compound, system, method, remark, result
"slab model of the orthorhombic Pca21 ZrO₂ (100) surface (free-standing, 6 cation layers)", "polar axis c, with 1 NH3 taken up on each face per 26 Å² cell", r2SCAN+rVV10, the same calculation in HSE06 missed its lab check; sensitive to the arrangement of H; the k-mesh can miss a band edge, ionization energy from the bulk VBM averaged over both surfaces 6.69 eV
"slab model of the orthorhombic Pca21 Hf₀.₅Zr₀.₅O₂ (111) surface (free-standing, 8 cation layers)", "polar axis c, Hf and Zr in alternate planes, with 1 × (OH⁻ added on the positive face and H⁺ added on the negative face) per 45 Å² cell", one-shot HSE06 on r2SCAN+rVV10 orbitals and geometries, this method missed its lab check; sensitive to the arrangement of H; the k-mesh can miss a band edge, ionization energy from the bulk VBM at the positive polar surface 7.84 eV; ionisation energy I from bulk E_v at the surface with negative bound charge 7.04 eV
freestanding (111)-oriented nonpolar Pbcn HfO₂ thin film with a thickness of 5 cation layers, "indexed on a 4.9 × 5.7 × 5.2 Å cell, with 2 × (O replaced by NH) on each face per 48 Å² cell", r2SCAN+rVV10, the same calculation in HSE06 missed its lab check; it may have no barrier to the lower form; sensitive to the arrangement of H; only metastable; the k-mesh can miss a band edge, bulk-referenced IP of the surface with the higher vacuum energy 7.09 eV; ionisation energy from the bulk band edge (face with the lower vacuum level) 6.76 eV